## F/a-HfO2 at 6.7 F atoms nm⁻², surface Hf atom (bonded to 3 O and 3 F, and to N of the adsorbate; 2.6 Å below the adsorbate-free surface's top heavy atom) beside intact adsorbed HfCp(NMe2)3, 0.84 nm⁻² coverage
r2SCAN on r2SCAN+rVV10 geometries results
remark: one small patch, and a learned potential made the glass; the surface is metastable, as it has a lower form
Bader charge on Hf in the ground state: 2.68 e
Bader charge on core-ionised Hf, counting the hole's positive charge: 2.81 e